Calculated properties

At the PBEsol on HSE06 geometries level, the point defect Ni_{B} in c-boron nitride (charge +1, spin 1, about Cs symmetry, nucleus: B with 4 N at 1.55 to 1.56 Å, 2.63 Å from the atom with the most spin, mean of 3 alike) shows an a_iso(¹¹B) of 1.22 MHz, a ¹¹B anisotropic hyperfine constant b (A∥ = a + 2b) of 0.95 MHz, an e²qQ/h for ¹¹B of 0.38 MHz and a Voronoi atomic spin population ρ of 0.005 electrons.